Calculated properties

clean In₀.₅Ga₀.₅As(110) surface, etch step *GaBr + HBr(g) → *GaBr-Br + H (on 1 As), where Br is shared with Ga (HBr splitting its H-Br bond; once the site has reacted with 1 HBr), 1.46 nm² supercell by r2SCAN+rVV10 (remark: the alloy is an ordered stand-in) => length of the new Ga-Br bond in the product 2.52 Å